compound	method	remark	result
amorphous Al-Si-Ti-O (cation ratio Al:Si:Ti = 73:16:11)	r2SCAN	a learned potential made the glass	static dielectric constant 8.61
amorphous HZO (Zr:Hf = 54:46)	r2SCAN	a learned potential made the glass	static dielectric constant 19.6
amorphous Hf34.8Zr1.8O43.7N19.7	r2SCAN with HSE06's shift	a learned potential made the glass	theoretical Tauc gap 3.56 eV; refractive index at 633 nm 2.348
amorphous Si39.3O24.9N35.8	r2SCAN	a learned potential made the glass	static dielectric constant 6.51
amorphous Ge24In20Te56	r2SCAN+rVV10	a learned potential made the glass	density 5.722 g/cm³; Young's modulus 28.5 GPa; mean coordination 3.15; mean bond length 2.807 Å; formation energy -0.129 eV/atom
amorphous Hf41Y38Al21 oxide	r2SCAN+rVV10	a learned potential made the glass	density 6.833 g/cm³; Young's modulus 140 GPa; mean coordination of the cations 6.16; mean bond length 2.148 Å; formation energy -3.70 eV/atom
amorphous B54Si38La8 oxynitride with 24% N	r2SCAN	a learned potential made the glass	static dielectric constant 5.84
amorphous germanium-selenium-sulfur (36 at.% Ge, 50 at.% Se and 14 at.% S)	r2SCAN+rVV10	a learned potential made the glass	density 3.926 g/cm³; Young's modulus 17.6 GPa; mean coordination 2.68; mean bond length 2.354 Å; formation energy -0.217 eV/atom
amorphous Ge44S56	r2SCAN with HSE06's shift	a learned potential made the glass; this method failed a lab check: Tauc gap, between like materials	theoretical Tauc gap 1.39 eV
amorphous IGZO (In:Zn:Ga = 59:27:14)	r2SCAN with HSE06's shift	a learned potential made the glass	refractive index at 633 nm 2.111
amorphous tin-tellurium-sulfur (6 at.% Sn, 74 at.% Te and 20 at.% S)	r2SCAN with HSE06's shift	a learned potential made the glass	refractive index at 1550 nm 4.557
amorphous iron-cobalt-phosphorus (44 at.% Fe, 33 at.% Co and 23 at.% P)	r2SCAN	a learned potential made the glass	density 7.442 g/cm³; mean coordination 12.1; mean bond length 2.527 Å; formation energy -0.155 eV/atom
amorphous germanium-selenium (42 at.% Ge and 58 at.% Se)	r2SCAN+rVV10	a learned potential made the glass	density 4.529 g/cm³; Young's modulus 22.3 GPa; mean coordination 2.82; mean bond length 2.430 Å; formation energy -0.168 eV/atom
amorphous silver-gallium-tellurium (23 at.% Ag, 9 at.% Ga and 68 at.% Te)	r2SCAN+rVV10	a learned potential made the glass	density 6.480 g/cm³; Young's modulus 32.2 GPa; mean coordination 3.78; mean bond length 2.826 Å; formation energy -0.0392 eV/atom
amorphous Ge/P-doped SiO2 (14 cation % Ge and 6 cation % P)	r2SCAN+rVV10	a learned potential made the glass	density 2.424 g/cm³; Young's modulus 59.9 GPa; mean coordination of the cations 4.03; mean bond length 1.635 Å; formation energy -2.73 eV/atom
amorphous Ti-W-Hf-O (cation ratio Ti:W:Hf = 59:22:19)	r2SCAN+rVV10	a learned potential made the glass	density 5.677 g/cm³; Young's modulus 105 GPa; mean coordination of the cations 5.62; mean bond length 1.958 Å; formation energy -3.08 eV/atom
amorphous Al-Ba-O (cation ratio Al:Ba = 53:47)	r2SCAN	a learned potential made the glass	static dielectric constant 12.0
amorphous IZO (In:Zn = 88:12)	r2SCAN	a learned potential made the glass	static dielectric constant 15.7
amorphous Al-B-Ti-O (cation ratio Al:B:Ti = 53:35:12)	r2SCAN+rVV10	a learned potential made the glass	density 2.875 g/cm³; Young's modulus 112 GPa; mean coordination of the cations 4.19; mean bond length 1.720 Å; formation energy -2.97 eV/atom
amorphous germanium-antimony-selenium (6 at.% Ge, 6 at.% Sb and 88 at.% Se)	r2SCAN	a learned potential made the glass	static dielectric constant 11.0
amorphous Zr22.5Hf7.4Y7O48.6N14.5	r2SCAN+rVV10	a learned potential made the glass	density 6.264 g/cm³; Young's modulus 136 GPa; mean coordination of the cations 6.17; mean bond length 2.174 Å; formation energy -3.21 eV/atom
amorphous Hf-Zr-Nb-O (cation ratio Hf:Zr:Nb = 74:14:12)	r2SCAN with HSE06's shift	a learned potential made the glass	theoretical Tauc gap 4.40 eV; refractive index at 633 nm 2.141
amorphous Hf71Al29 oxynitride with 30% N	r2SCAN	a learned potential made the glass	static dielectric constant 19.8
amorphous cobalt-tantalum (81 at.% Co and 19 at.% Ta)	r2SCAN	a learned potential made the glass	density 11.21 g/cm³; mean coordination 12.5; mean bond length 2.589 Å; formation energy 0.0632 eV/atom